Task: estimate the r²SCAN result for Sc substituting for Ca in CaLaCd2 (Fm-3m) (25% Sc).
Answer: lattice parameter along the a axis 7.687 angstrom, mean dopant-site bond length (CN = 8) 3.196 angstrom and change in cell volume per atom -2.428 %